First-principles data

Ni₈AgAu (P2/m, No. 10) by r²SCAN -> density of states within about 0.2 eV of the Fermi energy 1.068 states/eV per atom, spin polarization near the Fermi level -71.01 %, largest local spin magnetic moment μ_spin 0.825 μ_B
PtZnSi (F-43m) by GGA-PBEsol -> density of states within about 0.2 eV of the Fermi energy 0.383 states/eV per atom, mean magnitude of the group velocity on the Fermi surface 10.21 10⁵ m/s, polycrystalline shear modulus in the Voigt-Reuss-Hill approximation 13.30 GPa, Young's modulus (Voigt–Reuss–Hill average) 38.78 GPa, C11 165.2 GPa, C12 146.6 GPa
Ge₃SSeTe₄ (P3m1, No. 156) by HSE -> density of states within about 0.2 eV of the Fermi energy 0.546 states/eV per atom
Lu₄Ir₂AgAuC₂ (I4/mmm, No. 139), +1.12% shear, axes [100] and [001] by MVS -> density of states within about 0.2 eV of the Fermi energy 0.238 states/eV per atom
Ti₂Cu₃Ga (P4/mmm, No. 123) by DFT-LDA (remark: doubtful) -> density of states within about 0.2 eV of the Fermi energy 0.939 states/eV per atom
NbCo₃Al₂ (P4/mmm, No. 123), under 20 GPa by HSEsol -> density of states within about 0.2 eV of the Fermi energy 0.285 states/eV per atom
TiB3N4 (Pm) by r²SCAN -> density of states within about 0.2 eV of the Fermi energy 0.194 states/eV per atom
CoCuPd8 (Cmmm), at 6 GPa by HSE -> density of states within about 0.2 eV of the Fermi energy 0.501 states/eV per atom, spin polarization near the Fermi level -61.99 %, largest local spin magnetic moment μ_spin 2.530 μ_B
NiAs-type titanium monoarsenide (P6₃/mmc, No. 194), under 8 GPa by GGA-PBEsol -> density of states within about 0.2 eV of the Fermi energy 0.773 states/eV per atom, mean magnitude of the group velocity on the Fermi surface 3.164 10⁵ m/s, orientationally averaged unscreened plasma frequency 3.639 eV, unscreened plasma energy in the basal plane 3.230 eV, c-axis Drude plasma frequency 4.343 eV, direction-averaged ρλ 12.47 10⁻¹⁶ Ω m²
CdBePH (P3m1) by TASK -> density of states within about 0.2 eV of the Fermi energy 0.096 states/eV per atom
LuAgO (P4/nmm, No. 129) by WC -> density of states within about 0.2 eV of the Fermi energy 0.159 states/eV per atom
MoRhP (P6̄2m, No. 189) by WC -> density of states within about 0.2 eV of the Fermi energy 0.456 states/eV per atom
ScV₅ (Cmmm, No. 65) by HSE -> density of states within about 0.2 eV of the Fermi energy 0.961 states/eV per atom
ZrFe4Pd (F-43m) by GGA-PBEsol -> density of states within about 0.2 eV of the Fermi energy 0.989 states/eV per atom, spin polarization near the Fermi level -22.68 %, polycrystalline shear modulus in the Voigt-Reuss-Hill approximation 95.86 GPa, Young's modulus (Voigt–Reuss–Hill average) 244.0 GPa, C11 282.6 GPa, C12 127.3 GPa
InGa₃BBi₅ (R3m, No. 160) by r²SCAN -> density of states within about 0.2 eV of the Fermi energy 0.123 states/eV per atom
Ti₃Mo₃IrAl (R3, No. 146) by DFT-LDA -> density of states within about 0.2 eV of the Fermi energy 0.747 states/eV per atom
Ti3Ru2In3 (P-62m) by HSE -> density of states within about 0.2 eV of the Fermi energy 0.609 states/eV per atom
CoNiSn₄ (R3̄m, No. 166) by BEEF-vdW -> density of states within about 0.2 eV of the Fermi energy 0.482 states/eV per atom
Hf2S (P63/mmc), +2.4% uniaxial strain along [11-20] by SCAN -> density of states within about 0.2 eV of the Fermi energy 0.410 states/eV per atom
BaMgCu₂P₂ (P3̄m1, No. 164), ε_biax = -0.5% in the (112̄0) plane by optB86b-vdW -> density of states within about 0.2 eV of the Fermi energy 0.110 states/eV per atom
Hf₂ZrAl₆ (P6/mmm, No. 191) by PBEsol+SOC -> density of states within about 0.2 eV of the Fermi energy 0.468 states/eV per atom
Pt₄Ag₃ (I4/mmm, No. 139) by r²SCAN -> density of states within about 0.2 eV of the Fermi energy 0.906 states/eV per atom
BaMg₂Zn₂ (I4/mmm, No. 139) by r²SCAN -> density of states within about 0.2 eV of the Fermi energy 0.729 states/eV per atom, orientationally averaged unscreened plasma frequency 5.301 eV, unscreened plasma energy in the basal plane 5.399 eV, c-axis Drude plasma frequency 5.101 eV, direction-averaged ρλ 12.04 10⁻¹⁶ Ω m², (ρλ)_ab 10.82 10⁻¹⁶ Ω m²
ordered ZnGa₀.₅Al₀.₅ (C2/m, No. 12), under 8 GPa by AM05 -> density of states within about 0.2 eV of the Fermi energy 0.288 states/eV per atom, mean magnitude of the group velocity on the Fermi surface 13.78 10⁵ m/s
TiGe (Pnma, No. 62), cell parameters taken from ZrGe by HSE -> density of states within about 0.2 eV of the Fermi energy 0.268 states/eV per atom
molybdenum diarsenide (MoAs₂) (C2/m, No. 12), [001] axis strained uniaxially by +3% by r²SCAN+D3(BJ) -> density of states within about 0.2 eV of the Fermi energy 0.254 states/eV per atom, energy difference ΔE with respect to the unstrained lattice 10.56 meV/atom, σ_uniaxial (tensile > 0) 6.958 GPa
NaCoF6 (R-3), on the lattice of NaIrF6 by LDA+U -> density of states within about 0.2 eV of the Fermi energy 1.339 states/eV per atom, spin polarization near the Fermi level 1.28 %, largest local spin magnetic moment μ_spin 2.667 μ_B
D0a TiCu₃, [010] axis strained uniaxially by -3% by r²SCAN+D3(BJ)-ATM -> density of states within about 0.2 eV of the Fermi energy 0.621 states/eV per atom, energy difference ΔE with respect to the unstrained lattice 5.482 meV/atom, σ_uniaxial (tensile > 0) -4.910 GPa
Zr₃CuZn₂ (P4mm, No. 99) by DFT-LDA -> density of states within about 0.2 eV of the Fermi energy 0.742 states/eV per atom
WSTe (P-3m1) by r²SCAN+rVV10+SOC -> density of states within about 0.2 eV of the Fermi energy 0.287 states/eV per atom
AuZn₄ (Immm, No. 71), cell parameters taken from AuAg₄ by HISS -> density of states within about 0.2 eV of the Fermi energy 0.288 states/eV per atom
Lu₂Rh₂Sb (Immm, No. 71) by GGA-PBEsol -> density of states within about 0.2 eV of the Fermi energy 0.430 states/eV per atom, polycrystalline shear modulus in the Voigt-Reuss-Hill approximation 39.65 GPa, Young's modulus (Voigt–Reuss–Hill average) 107.9 GPa, orientationally averaged unscreened plasma frequency 3.859 eV, direction-averaged ρλ 18.33 10⁻¹⁶ Ω m², Voigt-Reuss-Hill Poisson ratio ν_VRH 0.360